We ran ωB97M-V/C-PCM//B3LYP-D4 with no outer waters on the reaction of [Ga(H2O)6]³⁺ with C3H3NS in water to yield [Ga(C3H3NS)(H2O)5]³⁺ and H2O (ligand, in any protonation state: thiazole) (remark: the same calculation in ωB97M-V/SMD missed its lab check) and found that its log10 of the association constant at 25 °C is 5.4.
When [Ru(H2O)6]3+ + C4H13N3 = [Ru(C4H13N3)(H2O)3]3+ + 3 H2O (aqueous) (ligand, in any protonation state: diethylenetriamine) is calculated with ωB97M-V/SMD//B3LYP-D4 with 12 explicit outer waters (remark: this method missed its lab check; the method's mean absolute error on like measurements is 1.8 log units), the log10 of the association constant at 25 °C is 29.5 and the standard-state reaction Gibbs free energy (25 °C) is -168.3 kJ/mol.